Within DFT-HSE06, a substitutional Cr atom in c-elemental silicon (charge 0, spin 1, about Td symmetry, nucleus: Si with 4 Si at 2.35 to 2.36 Å, 3.87 Å from the atom with the most spin, mean of 12 alike) (remark: may be spin-contaminated; the isotropic part lacks core polarization) is found to have a Fermi-contact hyperfine coupling a for silicon-29 of -6.89 MHz and a ²⁹Si anisotropic HFCC A_aniso (A∥ = A_iso + 2A_aniso) of 0.30 MHz.